Relaxed structures from a DFT study of the reaction O-H* + Zr(NMe2)4 → O-Zr(NMe2)3* + HNMe2 (first ligand exchange) on chlorinated α-Al2O3(0001), with 5.1 terminal Cl and 5.1 bridging OH per nm²

They can include metastable forms and reference structures, such as a clean host or a free molecule. Learned potentials proposed many of the starting structures, and made any amorphous part.

A slab (Al56C6Cl14H31N3O84Zr), relaxed in r2SCAN+rVV10 with the first 49 atoms held:
195
Lattice="12.5758 0 0 -6.2879 10.891 0 0 0 32.5" pbc="T T F"
Cl 7.958 1.451 6
Cl 3.473 2.996 6
Cl -1.035 4.543 6
Cl 7.07 6.114 6
Cl 2.557 7.667 6
Cl -1.926 9.218 6
Cl 6.163 10.778 6.001
H 1.761 1.189 7.833
H 9.84 2.75 7.829
H 5.354 4.301 7.833
H 0.86 5.86 7.831
H -3.632 7.416 7.831
H 4.453 8.972 7.831
H -0.038 10.528 7.832
Al 7.937 1.525 8.087
Al 3.446 3.079 8.087
Al -1.046 4.635 8.087
Al 7.04 6.192 8.087
Al 2.547 7.748 8.087
Al -1.944 9.303 8.087
Al 6.141 10.86 8.087
O 1.212 1.088 8.631
O 9.296 2.645 8.631
O 4.805 4.2 8.631
O 0.312 5.756 8.629
O -4.177 7.312 8.631
O 3.905 8.868 8.629
O -0.585 10.424 8.63
O 10.987 0.624 8.8
O 3.785 1.535 8.829
O 6.496 2.179 8.801
O -0.706 3.09 8.828
O 2.005 3.735 8.8
O 7.377 4.646 8.828
O -2.487 5.291 8.801
O 2.886 6.202 8.827
O 5.598 6.847 8.8
O -1.605 7.758 8.828
O 1.106 8.403 8.801
O 6.479 9.314 8.828
O -3.385 9.959 8.801
O 1.988 10.87 8.827
Al 5.338 1.126 9.641
Al 0.847 2.682 9.64
Al 8.931 4.238 9.641
Al 4.44 5.794 9.639
Al -0.051 7.349 9.64
Al -4.543 8.906 9.641
Al 3.542 10.462 9.64
Al 2.732 0.519 9.987
Al 10.818 2.073 9.99
Al 6.331 3.63 9.984
Al 1.835 5.19 9.98
Al -2.657 6.744 9.98
Al 5.426 8.304 9.985
Al 0.942 9.857 9.994
O 4.315 0.073 10.883
O 6.752 0.544 10.928
O 9.603 0.958 10.942
O -0.19 1.633 10.879
O 2.248 2.103 10.898
O 5.129 2.518 10.92
O 7.902 3.182 10.889
O 10.336 3.656 10.913
O 0.624 4.08 10.916
O 3.406 4.749 10.864
O 5.847 5.216 10.897
O 8.715 5.634 10.91
O -1.086 6.308 10.88
O 1.355 6.775 10.911
O 4.219 7.191 10.917
O 7.002 7.863 10.872
O -3.131 8.324 10.911
O -0.274 8.744 10.931
O 2.504 9.417 10.901
O 4.946 9.882 10.916
O -4.766 10.295 10.923
Al 12.555 0.006 11.749
Al 3.577 3.115 11.708
Al -0.91 4.67 11.728
Al 7.175 6.227 11.706
Al -1.815 9.334 11.733
Al 8.076 1.558 11.772
Al 2.688 7.775 11.758
Al 0.904 2.583 12.244
Al 9.015 4.124 12.248
Al 4.503 5.715 12.23
Al 0.018 7.256 12.233
Al -4.484 8.82 12.238
Al 5.412 1.017 12.256
Al 3.602 10.366 12.273
O 3.856 1.632 13.014
O -0.638 3.186 13.044
O 2.237 3.612 13.046
O 7.469 4.737 13.017
O 5.84 6.716 13.045
O 8.335 0.077 13.125
O 11.204 0.48 13.091
O 1.086 0.939 13.073
O 6.743 2.013 13.103
O 9.168 2.501 13.144
O 4.675 4.08 13.057
O -2.251 5.168 13.065
O 0.182 5.639 13.093
O 2.971 6.307 13.05
O 8.282 7.189 13.077
O -1.5 7.864 13.089
O 1.331 8.258 13.084
O 3.784 8.729 13.105
O 6.557 9.407 13.074
O -3.142 9.823 13.056
O -0.665 10.294 13.153
Al 6.25 3.634 13.92
Al 2.646 0.522 13.983
Al 1.767 5.199 13.972
Al -2.738 6.762 13.983
Al 5.351 8.297 14.017
Al 0.93 9.798 14.027
Al 10.741 2.041 14.073
Al 3.641 3.029 14.282
Al -0.856 4.57 14.306
Al 7.242 6.14 14.28
Al -1.743 9.284 14.336
Al 8.11 1.456 14.423
Al 2.753 7.77 14.394
Al 6.316 10.804 14.36
O 5.218 2.623 15.039
O 2.479 1.989 15.133
O 0.697 4.201 15.115
O 6.117 5.059 15.115
O 8.786 5.746 15.116
O 4.308 7.216 15.139
O 4.135 0.023 15.243
O 9.638 1.031 15.246
O -0.292 1.548 15.25
O -2.007 3.539 15.189
O 1.622 6.626 15.169
O -2.9 8.221 15.191
O -0.186 8.848 15.238
O 5.152 9.739 15.224
O -4.691 10.39 15.174
O 6.862 7.713 15.294
O 7.782 3.091 15.381
O 3.296 4.58 15.364
O -1.221 6.163 15.381
O 2.32 9.338 15.387
O 6.905 0.452 15.486
Al 1.036 2.651 15.83
Al 4.68 5.661 15.845
Al 0.168 7.219 15.849
Al 9.136 4.22 15.871
Al -4.372 8.835 15.894
Al 5.335 1.207 16.036
H 7.127 3.08 16.098
H 6.382 7.56 16.128
Al 3.782 10.422 16.135
H -2.643 10.691 16.06
H -0.722 1.309 16.186
H 2.813 4.359 16.184
H -1.796 6.038 16.159
H 3.813 7.91 16.958
Zr 0.96 9.805 17.168
H 8.568 1.793 17.411
H 2.375 6.729 17.637
Cl 11.385 0.734 17.697
N 0.391 7.488 17.679
Cl 4.598 2.171 17.794
Cl -1.53 9.893 17.76
Cl 1.268 3.045 17.895
Cl 9.332 4.627 17.935
Cl 4.988 5.591 17.933
C 3.955 8.481 17.86
H 4.997 8.829 17.903
N 3.027 9.625 17.919
H -1.74 7.447 17.994
Cl -4.708 8.625 17.969
H 7.178 2.624 18.195
C 7.898 1.796 18.271
C 1.501 6.71 18.273
N 7.233 0.522 18.409
H 1.209 5.665 18.403
C -0.816 7.132 18.475
H -0.84 6.048 18.617
H 3.811 7.833 18.721
H 8.523 2.028 19.141
H 1.771 7.107 19.257
C 3.234 10.122 19.305
H 9.291 0.278 19.416
H -0.792 7.603 19.462
H 4.272 9.974 19.604
C 6.635 0.365 19.729
H 5.727 0.964 19.831
H 0.077 10.214 19.928
H 2.607 9.537 19.987
H 7.354 0.667 20.499

A slab (Al56C6Cl14H31N3O84Zr), relaxed in r2SCAN+rVV10 with the first 49 atoms held:
195
Lattice="12.5758 0 0 -6.2879 10.891 0 0 0 32.5" pbc="T T F"
Cl 7.958 1.451 6
Cl 3.473 2.996 6
Cl -1.035 4.543 6
Cl 7.07 6.114 6
Cl 2.557 7.667 6
Cl -1.926 9.218 6
Cl 6.163 10.778 6.001
H 1.761 1.189 7.833
H 9.84 2.75 7.829
H 5.354 4.301 7.833
H 0.86 5.86 7.831
H -3.632 7.416 7.831
H 4.453 8.972 7.831
H -0.038 10.528 7.832
Al 7.937 1.525 8.087
Al 3.446 3.079 8.087
Al -1.046 4.635 8.087
Al 7.04 6.192 8.087
Al 2.547 7.748 8.087
Al -1.944 9.303 8.087
Al 6.141 10.86 8.087
O 1.212 1.088 8.631
O 9.296 2.645 8.631
O 4.805 4.2 8.631
O 0.312 5.756 8.629
O -4.177 7.312 8.631
O 3.905 8.868 8.629
O -0.585 10.424 8.63
O 10.987 0.624 8.8
O 3.785 1.535 8.829
O 6.496 2.179 8.801
O -0.706 3.09 8.828
O 2.005 3.735 8.8
O 7.377 4.646 8.828
O -2.487 5.291 8.801
O 2.886 6.202 8.827
O 5.598 6.847 8.8
O -1.605 7.758 8.828
O 1.106 8.403 8.801
O 6.479 9.314 8.828
O -3.385 9.959 8.801
O 1.988 10.87 8.827
Al 5.338 1.126 9.641
Al 0.847 2.682 9.64
Al 8.931 4.238 9.641
Al 4.44 5.794 9.639
Al -0.051 7.349 9.64
Al -4.543 8.906 9.641
Al 3.542 10.462 9.64
Al 2.732 0.519 9.987
Al 10.817 2.073 9.99
Al 6.331 3.63 9.984
Al 1.835 5.19 9.98
Al -2.657 6.744 9.98
Al 5.426 8.304 9.984
Al 0.942 9.857 9.994
O 4.315 0.073 10.883
O 6.752 0.544 10.928
O 9.603 0.959 10.942
O -0.19 1.633 10.88
O 2.248 2.103 10.898
O 5.128 2.518 10.92
O 7.902 3.182 10.89
O 10.336 3.656 10.913
O 0.624 4.08 10.916
O 3.406 4.749 10.864
O 5.847 5.216 10.896
O 8.715 5.634 10.91
O -1.086 6.308 10.88
O 1.355 6.775 10.911
O 4.219 7.191 10.917
O 7.002 7.863 10.871
O -3.131 8.324 10.911
O -0.274 8.745 10.931
O 2.504 9.417 10.901
O 4.946 9.883 10.916
O -4.766 10.295 10.923
Al 12.555 0.005 11.749
Al 3.577 3.116 11.707
Al -0.91 4.67 11.728
Al 7.174 6.227 11.705
Al -1.815 9.335 11.732
Al 8.076 1.558 11.772
Al 2.688 7.774 11.757
Al 0.903 2.582 12.244
Al 9.015 4.124 12.248
Al 4.503 5.716 12.229
Al 0.017 7.256 12.232
Al -4.484 8.821 12.237
Al 5.411 1.017 12.256
Al 3.602 10.366 12.272
O 3.856 1.631 13.017
O -0.639 3.186 13.046
O 2.237 3.612 13.046
O 7.469 4.737 13.016
O 2.971 6.307 13.049
O 5.84 6.716 13.044
O 8.335 0.077 13.127
O 11.203 0.481 13.091
O 1.086 0.939 13.073
O 6.743 2.014 13.104
O 9.168 2.501 13.146
O 4.674 4.081 13.057
O -2.251 5.169 13.065
O 0.182 5.64 13.093
O 8.282 7.19 13.076
O -1.5 7.864 13.089
O 1.331 8.258 13.084
O 3.783 8.729 13.104
O 6.557 9.407 13.072
O -3.142 9.824 13.057
O -0.664 10.295 13.152
Al 6.25 3.635 13.919
Al 2.645 0.522 13.987
Al 1.767 5.2 13.971
Al -2.738 6.762 13.982
Al 5.351 8.296 14.015
Al 0.93 9.797 14.026
Al 10.741 2.041 14.075
Al 3.64 3.03 14.281
Al -0.857 4.57 14.306
Al 7.243 6.141 14.279
Al -1.743 9.284 14.335
Al 8.11 1.456 14.425
Al 2.753 7.77 14.393
Al 6.315 10.803 14.359
O 5.217 2.627 15.039
O 2.479 1.991 15.136
O 0.697 4.202 15.114
O 6.118 5.059 15.115
O 8.786 5.748 15.114
O 4.308 7.216 15.138
O 4.137 0.022 15.245
O 9.639 1.03 15.249
O -2.008 3.54 15.191
O 1.623 6.627 15.169
O -2.899 8.222 15.191
O -0.187 8.849 15.239
O 5.15 9.737 15.22
O -4.693 10.39 15.174
O -0.293 1.547 15.25
O 6.862 7.714 15.292
O 7.783 3.092 15.383
O 3.295 4.581 15.362
O -1.221 6.165 15.38
O 2.319 9.338 15.385
O 6.904 0.454 15.489
Al 1.035 2.652 15.832
Al 4.681 5.661 15.844
Al 0.168 7.22 15.848
Al 9.135 4.223 15.872
Al -4.372 8.835 15.893
Al 5.333 1.211 16.034
H 7.126 3.083 16.099
H 6.382 7.561 16.126
Al 3.783 10.418 16.134
H -2.624 10.678 16.07
H -0.716 1.299 16.186
H 2.812 4.361 16.183
H -1.798 6.043 16.157
H 3.806 7.907 16.958
Zr 0.958 9.807 17.167
H 8.57 1.792 17.407
H 2.371 6.729 17.639
Cl 11.402 0.706 17.696
N 0.388 7.49 17.677
Cl 4.594 2.172 17.793
Cl -1.533 9.894 17.765
Cl 1.252 3.046 17.897
Cl 9.323 4.642 17.935
Cl 4.988 5.591 17.932
C 3.949 8.478 17.861
H 4.992 8.824 17.903
N 3.024 9.623 17.92
H -1.744 7.446 17.986
Cl -4.71 8.622 17.967
H 7.184 2.626 18.194
C 7.902 1.796 18.269
C 1.496 6.712 18.274
N 7.233 0.525 18.41
H 1.204 5.668 18.406
C -0.822 7.131 18.469
H -0.845 6.047 18.608
H 3.805 7.83 18.721
H 8.529 2.028 19.138
H 1.767 7.112 19.257
C 3.231 10.121 19.305
H 9.292 0.277 19.415
H -0.801 7.6 19.456
H 4.269 9.969 19.605
C 6.635 0.376 19.73
H 5.735 0.988 19.834
H 0.063 10.23 19.93
H 2.602 9.538 19.988
H 7.359 0.669 20.499

A slab (Al56C6Cl14H31N3O84Zr), relaxed in r2SCAN+rVV10 with the first 49 atoms held:
195
Lattice="12.5758 0 0 -6.2879 10.891 0 0 0 32.5" pbc="T T F"
Cl 7.958 1.451 6
Cl 3.473 2.996 6
Cl -1.035 4.543 6
Cl 7.07 6.114 6
Cl 2.557 7.667 6
Cl -1.926 9.218 6
Cl 6.163 10.778 6.001
H 1.761 1.189 7.833
H 9.84 2.75 7.829
H 5.354 4.301 7.833
H 0.86 5.86 7.831
H -3.632 7.416 7.831
H 4.453 8.972 7.831
H -0.038 10.528 7.832
Al 7.937 1.525 8.087
Al 3.446 3.079 8.087
Al -1.046 4.635 8.087
Al 7.04 6.192 8.087
Al 2.547 7.748 8.087
Al -1.944 9.303 8.087
Al 6.141 10.86 8.087
O 1.212 1.088 8.631
O 9.296 2.645 8.631
O 4.805 4.2 8.631
O 0.312 5.756 8.629
O -4.177 7.312 8.631
O 3.905 8.868 8.629
O -0.585 10.424 8.63
O 10.987 0.624 8.8
O 3.785 1.535 8.829
O 6.496 2.179 8.801
O -0.706 3.09 8.828
O 2.005 3.735 8.8
O 7.378 4.646 8.828
O -2.487 5.291 8.801
O 2.886 6.202 8.827
O 5.598 6.847 8.8
O -1.605 7.758 8.828
O 1.106 8.403 8.801
O 6.479 9.314 8.828
O -3.385 9.958 8.801
O 1.988 10.87 8.827
Al 5.338 1.126 9.641
Al 0.847 2.682 9.64
Al 8.931 4.238 9.641
Al 4.44 5.794 9.639
Al -0.051 7.35 9.64
Al -4.543 8.906 9.64
Al 3.542 10.462 9.64
Al 2.732 0.52 9.983
Al 10.82 2.079 9.988
Al 6.329 3.633 9.983
Al 1.832 5.187 9.987
Al -2.651 6.742 9.996
Al 5.43 8.298 9.983
Al 0.936 9.856 9.983
O 4.304 0.083 10.872
O 6.746 0.55 10.903
O 9.609 0.969 10.914
O -0.183 1.637 10.881
O 2.253 2.105 10.907
O 5.119 2.522 10.918
O 7.904 3.194 10.879
O 10.346 3.665 10.934
O 0.626 4.079 10.933
O 3.406 4.747 10.878
O 5.849 5.212 10.906
O 8.717 5.627 10.929
O -1.084 6.296 10.907
O 1.351 6.764 10.917
O 4.213 7.185 10.92
O 7.005 7.855 10.873
O -3.129 8.326 10.915
O -0.278 8.735 10.925
O 2.507 9.412 10.879
O 4.944 9.878 10.9
O -4.759 10.3 10.915
Al 8.073 1.563 11.723
Al 3.577 3.113 11.724
Al 7.175 6.228 11.732
Al 2.675 7.78 11.735
Al -1.813 9.349 11.733
Al 6.277 10.888 11.723
Al -0.904 4.661 11.788
Al 5.404 1.038 12.233
Al 0.915 2.581 12.247
Al 4.503 5.702 12.234
Al 3.617 10.356 12.236
Al 9.011 4.157 12.254
Al -0.001 7.247 12.251
Al -4.471 8.8 12.253
O 8.366 0.074 13.036
O 11.219 0.486 13.042
O 3.865 1.633 13.045
O 5.822 6.705 13.048
O 6.552 9.411 13.022
O 1.102 0.953 13.1
O 6.737 2.052 13.06
O 9.182 2.52 13.111
O -0.607 3.203 13.084
O 2.235 3.599 13.075
O 4.682 4.073 13.086
O 7.468 4.741 13.068
O -2.254 5.162 13.143
O 2.963 6.288 13.071
O 8.29 7.167 13.089
O -1.53 7.834 13.107
O 1.336 8.258 13.065
O 3.782 8.725 13.103
O -3.155 9.817 13.073
O -0.711 10.288 13.055
O 0.194 5.63 13.159
Al 0.851 9.859 13.947
Al 2.671 0.502 14.036
Al 10.765 2.063 13.988
Al 6.252 3.645 13.981
Al 1.771 5.165 14.02
Al 5.375 8.287 14.012
Al -2.748 6.755 14.094
Al 8.151 1.465 14.315
Al 3.653 3.022 14.306
Al 7.224 6.176 14.32
Al 2.748 7.687 14.334
Al -1.782 9.269 14.334
Al 6.346 10.772 14.302
Al -0.843 4.623 14.44
O 6.991 0.409 15.141
O 5.205 2.637 15.134
O -0.203 8.866 15.108
O 9.686 1.047 15.164
O -0.348 1.488 15.241
O 2.52 1.983 15.195
O -1.982 3.49 15.217
O 0.73 4.128 15.238
O 6.088 5.1 15.188
O 8.741 5.751 15.205
O 1.587 6.643 15.222
O 4.288 7.283 15.179
O 6.872 7.789 15.188
O 5.166 9.761 15.167
O -4.714 10.393 15.167
O 3.284 4.625 15.306
O -2.923 8.222 15.258
O 2.361 9.279 15.32
O -2.076 10.884 15.262
O 7.785 3.051 15.361
O -1.211 6.074 15.611
Al 0.06 7.284 15.732
Al 5.549 1.078 15.828
Al 9.141 4.189 15.814
Al 1.03 2.521 15.861
Al 4.641 5.738 15.888
Al 3.719 10.379 15.871
H 11.741 1.341 16.07
H 7.212 2.904 16.136
H 2.758 4.481 16.109
H 6.423 7.684 16.058
Al -4.319 8.95 16.115
H 1.783 9.193 16.095
H -2.534 10.667 16.178
H 1.219 5.308 17.434
N 9.245 4.281 17.692
Cl -3.115 10.118 17.705
H 7.119 3.957 17.793
H 7.621 5.662 17.787
Cl 5.911 1.392 17.899
Cl 0.747 1.94 17.889
H 8.869 2.177 17.889
H 10.583 2.641 17.944
Cl -0.024 7.854 17.881
Cl 7.108 8.143 17.882
Cl 4.44 5.567 17.987
Zr -1.686 5.842 18.039
Cl 3.599 10.337 17.979
C 7.877 4.667 18.143
C 9.577 2.937 18.236
C 1.171 5.049 18.494
H 1.774 4.154 18.654
N -0.205 4.822 18.926
H 1.623 5.874 19.055
H 7.806 4.659 19.229
H 9.522 2.938 19.329
H -1.967 8.747 19.514
N -2.495 6.712 19.663
C -2.507 8.076 20.17
H 0.414 3.364 20.293
C -0.207 4.265 20.269
H 9.508 4.784 20.346
H -3.534 8.446 20.258
H -1.207 3.98 20.586
C -3.066 5.827 20.668
H 8.471 6.108 20.878
H 0.199 4.982 20.994
H -2.042 8.099 21.164
H -2.498 5.884 21.604

A slab (Al56C6Cl14H31N3O84Zr), relaxed in r2SCAN+rVV10 with the first 49 atoms held:
195
Lattice="12.5758 0 0 -6.2879 10.891 0 0 0 32.5" pbc="T T F"
Cl 7.958 1.451 6
Cl 3.473 2.996 6
Cl -1.035 4.543 6
Cl 7.07 6.114 6
Cl 2.557 7.667 6
Cl -1.926 9.218 6
Cl 6.163 10.778 6.001
H 1.761 1.189 7.833
H 9.84 2.75 7.829
H 5.354 4.301 7.833
H 0.86 5.86 7.831
H -3.632 7.416 7.831
H 4.453 8.972 7.831
H -0.038 10.528 7.832
Al 7.937 1.525 8.087
Al 3.446 3.079 8.087
Al -1.046 4.635 8.087
Al 7.04 6.192 8.087
Al 2.547 7.748 8.087
Al -1.944 9.303 8.087
Al 6.141 10.86 8.087
O 1.212 1.088 8.631
O 9.296 2.645 8.631
O 4.805 4.2 8.631
O 0.312 5.756 8.629
O -4.177 7.312 8.631
O 3.905 8.868 8.629
O -0.585 10.424 8.63
O 10.987 0.624 8.8
O 3.785 1.535 8.829
O 6.496 2.179 8.801
O -0.706 3.09 8.828
O 2.005 3.735 8.8
O 7.377 4.646 8.828
O -2.487 5.291 8.801
O 2.886 6.202 8.827
O 5.598 6.847 8.8
O -1.605 7.758 8.828
O 1.106 8.403 8.801
O 6.479 9.314 8.828
O -3.385 9.959 8.801
O 1.988 10.87 8.827
Al 5.338 1.126 9.641
Al 0.847 2.682 9.64
Al 8.931 4.238 9.641
Al 4.44 5.794 9.639
Al -0.051 7.349 9.64
Al -4.543 8.906 9.641
Al 3.542 10.462 9.64
Al 2.736 0.518 9.988
Al 10.819 2.077 9.984
Al 6.329 3.634 9.987
Al 1.833 5.189 9.985
Al -2.655 6.743 9.987
Al 5.43 8.299 9.987
Al 0.937 9.856 9.986
O 4.311 0.079 10.884
O 6.749 0.551 10.92
O 9.61 0.962 10.927
O -0.183 1.63 10.88
O 2.257 2.099 10.915
O 5.12 2.522 10.927
O 7.898 3.189 10.884
O 10.336 3.651 10.903
O 0.627 4.068 10.914
O 3.408 4.748 10.882
O 5.847 5.218 10.914
O 8.706 5.632 10.915
O -1.082 6.303 10.873
O 1.36 6.776 10.905
O 4.217 7.189 10.927
O 7 7.859 10.883
O -3.138 8.327 10.91
O -0.268 8.75 10.918
O 2.509 9.417 10.884
O 4.949 9.879 10.916
O -4.763 10.299 10.925
Al 12.564 0.001 11.734
Al 8.075 1.561 11.746
Al 3.577 3.116 11.733
Al -0.915 4.667 11.739
Al 7.18 6.231 11.736
Al 2.675 7.786 11.738
Al -1.808 9.331 11.735
Al 5.412 1.034 12.246
Al 0.912 2.589 12.242
Al 8.999 4.144 12.239
Al 4.505 5.703 12.241
Al 0.01 7.247 12.24
Al 3.606 10.368 12.245
Al -4.465 8.797 12.254
O -2.267 5.134 13.041
O 0.216 5.6 13.041
O -1.519 7.875 13.037
O 8.36 0.075 13.073
O 11.224 0.485 13.074
O 1.088 0.955 13.11
O 3.876 1.63 13.064
O 6.735 2.053 13.09
O 9.17 2.511 13.108
O -0.619 3.178 13.059
O 2.245 3.595 13.069
O 4.679 4.073 13.105
O 7.455 4.739 13.054
O 2.967 6.295 13.07
O 5.826 6.719 13.074
O 8.285 7.178 13.117
O 1.334 8.265 13.076
O 3.771 8.737 13.11
O 6.565 9.403 13.069
O -3.152 9.835 13.073
O -0.702 10.305 13.116
Al 2.662 0.517 13.993
Al 10.75 2.079 13.99
Al 6.253 3.642 13.992
Al 1.745 5.182 13.984
Al 5.338 8.296 13.993
Al 0.862 9.851 14.009
Al -2.664 6.703 14.086
Al 3.65 3.027 14.33
Al -0.854 4.618 14.344
Al 7.238 6.145 14.32
Al 2.719 7.681 14.347
Al -1.735 9.247 14.325
Al 6.338 10.799 14.335
Al 8.15 1.485 14.357
O 6.995 0.426 15.207
O 9.702 1.049 15.168
O 2.502 1.969 15.185
O 5.211 2.628 15.167
O -1.981 3.502 15.185
O 0.715 4.164 15.152
O 6.076 5.092 15.178
O 8.74 5.748 15.177
O -1.262 6.144 15.174
O 1.555 6.639 15.207
O 4.285 7.285 15.17
O -2.889 8.22 15.186
O -0.194 8.832 15.185
O 5.182 9.748 15.194
O -4.686 10.398 15.181
O -2.103 10.85 15.349
O -0.304 1.495 15.357
O 7.838 3.093 15.415
O 3.276 4.617 15.353
O 6.858 7.739 15.363
O 2.369 9.278 15.354
Al -0.023 7.178 15.781
Al 5.539 1.076 15.884
Al 1.048 2.619 15.87
Al 9.221 4.263 15.893
Al 4.629 5.731 15.878
Al -4.341 8.834 15.856
Al 3.729 10.389 15.89
H 11.695 1.407 16.134
H 2.699 4.525 16.131
H 6.285 7.643 16.141
H 1.776 9.154 16.113
H -2.665 10.746 16.135
H 7.241 3.01 16.176
Cl 5.489 1.146 17.991
Cl 1.077 2.673 17.976
Cl 9.331 4.421 18.037
Cl 4.617 5.793 17.985
Cl -0.187 7.185 17.962
Cl -4.232 8.822 17.984
Cl 3.714 10.441 17.997
H -1.876 9.424 19.534
H 7.505 5.749 19.566
H -0.205 4.901 19.711
H 6.581 7.231 19.826
Zr -2.327 6.695 19.882
H -0.16 9.59 19.91
H -0.962 3.349 20.064
C 7.285 6.533 20.297
C -1.134 9.316 20.335
C -0.734 4.335 20.488
N -4.082 7.213 20.731
N -1.942 5.021 20.91
N -1.126 7.966 20.869
H 6.772 6.058 21.144
H -1.391 10.054 21.108
H -5.036 9.037 21.189
H -0.035 4.198 21.323
H 9.592 3.298 21.521
H 0.87 8 21.54
C -4.387 8.283 21.658
C 9.892 4.283 21.906
C -0.143 7.787 21.911
H -3.471 8.767 21.994
H 8.998 4.835 22.192
H -0.171 6.763 22.281
H 7.657 7.897 22.539
H -2.076 4.112 22.805
H -0.331 8.466 22.754
